[DFT (PBE)] GeSe, sheet, on the lattice of SnSe: electron affinity (EA) = 3.83 eV
[r2SCAN meta-GGA] WSSe, ultrathin sheet (remark: doubtful): electron affinity (EA) = 4.22 eV